| Compound | Space group | Case | Functional | Remark | Result |
|---|---|---|---|---|---|
| aqueous Sc-O scission with HF as the etching species (ScCl2(H2O)-OSc(OH)2(H2O) cluster for Sc2O3) | - | 3 extra explicit H2O, [etchant] = 1 M, incoming ligand coordinates to the metal first | PBE0-D3(BJ)/SMD//B3LYP-D4 | this method missed its lab check; the metal has fewer neighbors than in many solids, so may react far more easily than its film; the metal may hold too few waters; ωB97M-V's barriers on metals are below measured ones; forms with a further bridge, which can be much lower, were left out | largest free energy barrier at 25 °C measured from the reactants or any preceding minimum 48.5 kJ/mol; base-10 logarithm of the per-bond Eyring rate in s⁻¹ at 25 °C and an etchant concentration of 1 mol L⁻¹ 4.3 |
| O in-diffusion saddle point for the Al termination of RuAl(100) | - | 5.6 oxygen atoms per square nanometre adsorbed (4 per cell), the most weakly bound one between its most stable site up to 2.15 Å deep and its most stable site 2.15 to 4.3 Å deep, the others staying on the surface | rev-vdW-DF2 | the saddle leads to a state with another adatom moved | wavenumber ν̃ of the lower of two localised O modes across the path in a static lattice 394 cm^-1; frequency ν of the stiffer of the two O vibrations perpendicular to the diffusion path, host held fixed 663 cm^-1 |
| elementary step HCHO* → HCO* + H* over Ru(0001) in the presence of 1.3 adsorbed PhEt molecules per nm² | - | 1.59 nm² cell, PhEt: ethylbenzene | harmonic transition-state theory on r2SCAN+rVV10//rev-vdW-DF2 | the same calculation in rev-vdW-DF2 missed its lab check on clean surfaces' barriers; an adsorbed state may be short-lived | log10 of the reverse rate constant in s⁻¹ at 300 °C, per site at unit coverages 7.1 |
| in-plane migration of the substitutional Ru plus Al-site vacancy pair along the Σ3 (112)[1-10] symmetric tilt boundary of IrAl with the CsCl structure | - | - | DFT (PBEsol) | not checked against measurements; the defect's lowest form includes an antisite, and might come apart; a path might leave an antisite behind; not relaxed in its magnetic state | ΔEm ([1-10]) 2.40 eV |
| ferroelectric orthorhombic hafnium dioxide | - | substitutional N impurity at the O site next to a substitutional Sr impurity at the Hf site, charge 0, spin 1/2, on the O site with 3 Hf at a mean 2.10 Å, about C1 symmetry, nucleus: Hf with 6 O at 1.99 to 2.25 Å and 1 N at 2.16 Å, 2.16 Å from the atom with the most spin | hybrid DFT (HSE06) | the electron may be partly the host's own; the isotropic part lacks core polarization | A_iso(¹⁷⁷Hf) -14.9 MHz; ¹⁷⁷Hf anisotropic hyperfine parameter b (A∥ = a + 2b) -0.47 MHz |
| sinoite (disilicon dinitride oxide) | - | substitutional F impurity at the O site next to a substitutional P impurity at the Si site, -1 charge state, S = 1/2, symmetry close to C1 | hybrid DFT (HSE06) | this charge is never the stable one | net unpaired spin on all fluorine atoms combined 0.00 electrons; net unpaired spin on all nitrogen atoms combined 0.27 electrons; net unpaired spin on all oxygen atoms combined 0.09 electrons; net unpaired spin on all phosphorus atoms combined 0.44 electrons; net unpaired spin on all silicon atoms combined 0.21 electrons |
| ordered Mg0.125Zn0.875Se | F-43m | substitutional Ti impurity at the Zn site, ordered compound, not a random alloy, Wyckoff site 4b, 4 × Se at d_avg = 2.47 Å | r2SCAN with HSE06 band edges | this method missed its lab check on levels | zero-phonon energy for hole capture at a centre of charge 0 1.53 eV; Franck-Condon shift dFC for capture of a hole by a center of charge 0 0.33 eV; avg. phonon energy (h⁺ capture at q = 0) 22 meV; Huang–Rhys factor (lower bound) for hole capture in the 0 charge state 14.9; classical barrier ΔEb for non-radiative hole capture in the 0 charge state 1.07 eV; emission FWHM at 300 K for hole capture in charge state 0 0.32 eV |
| adsorbed cyclo[C(CHCH3)CHCHCHCH] on the Al-terminated Ni2Al3(10-11) surface | - | - | detailed balance with unit sticking on rev-vdW-DF2 | this method missed its lab check on binding energies | log10 k_des(200 °C) in s⁻¹ -11.6; log10 k_des(300 °C) in s⁻¹ -6.4; log10 k_des(400 °C) in s⁻¹ -2.8 |
| α-cristobalite SiO2(101) surface with 4.9 single silanol groups per nm² | - | O atom (in a molecule with no bond to the surface; bonded to C and Si; accepting an H bond from O; one of 3 alike) of intact adsorbed Si(nPr)(OMe)3, adsorbed at a surface density of 0.61 × 10¹⁴ per cm² | r2SCAN ΔSCF on r2SCAN+rVV10 geometries | its lab check passed, but had no case like this | binding energy Eb of the oxygen 1s level with respect to the vacuum level of the surface without adsorbates (calibrated to one measured line) 538.55 eV; O 1s relative binding energy (substrate line set to zero) 0.58 eV; initial-state contribution to the substrate-referenced oxygen 1s binding-energy shift 0.68 eV; core-hole screening contribution to the O 1s BE shift relative to the substrate signal -0.10 eV |
| ordered Hf0.5Zr0.5O2 | Cmmm | substitutional Co impurity at the Hf site | hybrid DFT (HSE06) | - | distance between Co and its nearest neighbor O in the +3 charge state 1.75 Å; magnitude of the Co displacement from its lattice site for defect charge +3 0.28 Å; distance between Co and its nearest neighbor O in the +2 charge state 1.80 Å; magnitude of the Co displacement from its lattice site for defect charge +2 0.25 Å; distance between Co and its nearest neighbor O in the -1 charge state 2.01 Å; magnitude of the Co displacement from its lattice site for defect charge -1 0.00 Å |
| monolayer H-terminated Ge(110) (one H per top Ge atom) after uptake of a further 4.4 H atoms per nm² | - | removal of one surface atom as GeH2(g), simulation cell with a 1.36 nm² cross-section parallel to the surface | r2SCAN+rVV10 | not checked against measurements; a rebuilt layer, which a real surface needn't reach; an upper bound | removal energy of the most easily removed site found, with surface species providing any ligands 2.29 eV |
| (0001) β-Si3N4 bearing 6.0 Si-H bonds and 6.0 NH groups per nm² | - | etch step (*N)2(*NH)SiH + HF(g) → (*N)2(*NH)SiF + H2(g) (HF replacing H), computational cell spanning 1.50 nm² in the surface plane | HSE06-D3(BJ)//r2SCAN+rVV10 | not checked against measurements | reactant adsorption energy (negative if bound) -0.46 eV; E_rxn (non-interacting products minus non-interacting reactants) -1.42 eV; reaction energy ΔEr (free reactants to adsorbed products, desorption excluded) -1.51 eV; desorption energy of the gas-phase product 0.09 eV |
| wurtzite AlN | P63mc | Ca on Al's site next to Zr on Al's site, charge +1, spin 1/2, about C1 symmetry, nucleus: Ca with 5 N at 2.16 to 2.76 Å, part of the defect, 2.19 Å from the atom with the most spin | PBEsol on HSE06 geometries | - | Voronoi atomic spin population ρ 0.046 electrons |
| diamond(111), with one H on each top C atom | - | ordered monolayer of the alkene C20H40 (C-H* + R-CH=CH2 → C-CH2CH2R*, R = octadecyl), 4.56 molecules per nm², 1 per cell | r2SCAN+rVV10 on rev-vdW-DF2 geometries | this kind of calculation missed its lab check; such changes were mostly too negative | ΔΦ (vacuum level shift, no band bending) -0.40 eV |
| θ-aluminium oxide | C2/m | substitutional N impurity at the O site, O site with 3 Al ligands, mean bond length 1.83 Å, net spin moment 0 μB when the charge is +3 and 1 μB when it is +2 | HISS | it has rearranged away from the named sites; the same atoms are lower as another defect; this method missed its lab check | (3+/2+) triple donor level above the valence band 0.99 eV; (3+/2+) triple donor level below the conduction band 6.85 eV |
| tricarbonyl(1,3-cyclohexadiene)ruthenium adsorbed on bare Cu2O(111) | - | coverage 0.81 per nm², reacted: split into RuC3O3 (on Cu and O) and C6H8 (on Cu), 4 Ru-C bonds opened | HSE06-D3//r2SCAN+rVV10 | not checked against measurements; other products may be lower | E_ads for reactive adsorption from the gas phase (negative if exothermic) -1.85 eV |
| ZnO | P63mc | wurtzite structure, in compression along [0001], other stresses relaxed | DFT (r2SCAN) | - | bond distance r_Zn–O (bond stretched most by the load, compressive strain 8.8%) 2.000 Å; bond distance r_Zn–O (bond stretched most by the load, compressive strain 10%) 2.010 Å; bond distance r_Zn–O (bond stretched most by the load, compressive strain 12%) 2.041 Å |
| 4H-silicon carbide | P63mc | substitutional As impurity at the Si site next to a substitutional vanadium impurity at the Si site, 4H polytype, charge +1, spin 1/2, on the hexagonal site of Si and the quasi-cubic site of Si, about Cs symmetry, nucleus: C with 2 Si at 1.90 Å, 1 As at 1.91 Å and 1 V at 2.02 Å, 2.02 Å from the atom with the most spin | r2SCAN on HSE06 geometries | - | Voronoi atomic spin population ρ -0.002 electrons |
| a-In-Zn-O (cation ratio In:Zn = 1:2) | - | O atom (neighbours Zn at 1.94 Å (which has 4 O), Zn at 1.98 Å (4 O), Zn at 2.02 Å (4 O), In at 2.13 Å (4 O); 2.59 Å from the defect) at an O vacancy holding two H (charge 0; as two H on metals; the missing O was bonded to 1 In and 3 Zn; nearest metals Zn at 1.8 Å, In at 1.8 Å, Zn at 2.2 Å, Zn at 2.7 Å and In at 3.2 Å) | LAK ΔSCF on r2SCAN geometries | not checked against measurements; a learned potential made the glass | ΔEB(O 1s) with respect to the pristine-film O average -0.01 eV |
| MgZn3Se4 | P-43m | vanadium (V, which isn't a vacancy) on Mg's site, an ordered alloy, with the pure elements as reservoirs | hybrid DFT (HSE06) | a hybrid suits this metal reservoir poorly; not checked against measurements | ΔHf (EF = E_VBM + Eg/2) 0.81 eV; most stable charge state with the Fermi level at midgap 1 e; E_form at the VBM (q = +1) -0.51 eV; E_form at the VBM (q = 0) 0.97 eV |
| diamond cubic silicon | Fd-3m | substitutional Au impurity next to a substitutional N impurity, ground-state configuration in each charge state | hybrid DFT (HSE06) | the spin is unsure | defect level E(+1/0) − Ev, hydrostatic strain with ΔV/V₀ = -1.5% 0.204 eV; defect level E(+1/0) − Ev, hydrostatic strain with ΔV/V₀ = +1.5% 0.197 eV; thermodynamic transition level +1/0 above the valence band edge for -2% biaxial strain on (001), in the most stable defect orientation 0.235 eV; thermodynamic transition level +1/0 above the valence band edge for +2% biaxial strain on (001), in the most stable defect orientation 0.127 eV; (+1/0) charge transition level above the VBM at -1% strain under uniaxial stress along [110], most favorable defect orientation 0.200 eV; (+1/0) charge transition level above the VBM at +1% strain under uniaxial stress along [110], most favorable defect orientation 0.180 eV |
| reactant adduct in the vapor-phase protolysis step Sc(OH)2Cl + H2O → Sc(OH)3 + HCl | - | in the singlet electronic state | PW6B95-D3(BJ)//ωB97X-D3(BJ) | not checked against measurements | relative enthalpy ΔH at 298 K (isolated reactants taken as zero) -94.1 kJ/mol |
| W (tungsten) | Pm-3n | interstitial Cl, in equilibrium with Cl2 at 1 bar, compound phases excluded | DFT (r2SCAN) | not checked against measurements | log₁₀ solubility of Cl (Cl/host atomic ratio) at 100 °C -91.5; log₁₀ solubility of Cl (Cl/host atomic ratio) at 400 °C -53.0; log₁₀ solubility of Cl (Cl/host atomic ratio) at 800 °C -35.2 |
| HfSiO4 | I41/amd | La on Hf's site next to N on O's site, in its lowest form at each charge | hybrid DFT (HSE06) | the pair may not be bound; not checked against measurements | relaxation volume ΔV_rel of the -2 charge state, Fermi energy at the valence band edge 21.8 Å³; charge-state -2 relaxation volume, Fermi level pinned to the conduction band edge 13.9 Å³; dE_f/dε_∥ ((001) biaxial strain, tension positive, charge state -2, EF = E_VBM) -391 meV/%; minimum ∂E_form/∂ε over orientations, uniaxial tension along [100] with lateral relaxation, charge state -2, Fermi level at Ev -191 meV/%; max. dE_f/dε over orientations (uniaxial stress ∥ [100], tensile ε > 0, q = -2, EF = E_VBM) -181 meV/% |